Calculated properties

Within a mean-field microkinetic model on rev-vdW-DF2 (worse than guessing on published processes), the thermal ALD process for Ti$_{5}$Si$_{3}$ with TiCl$_{4}$ as the first precursor and Si$_{2}$H$_{6}$ as the second reactant on Si- and Ti-co-terminated Ti$_{5}$Si$_{3}$(0001) (doses: 10 Pa for 2 s then 100 Pa for 10 s, with 5 s purges) (remark: this model missed its lab check; some by-products' volatility is assumed; no growth of Ti5Si3; that may be false, as this functional puts deposition too far uphill) is found to have a net Si growth per cycle (100 °C) of 0.00 atoms/nm², a net Ti growth per cycle (100 °C) of 0.00 atoms/nm², a net Si growth per cycle (200 °C) of 0.028 atoms/nm², a net Ti growth per cycle (200 °C) of 0.014 atoms/nm², a net Si growth per cycle (300 °C) of 0.26 atoms/nm² and a net Ti growth per cycle (300 °C) of 0.13 atoms/nm².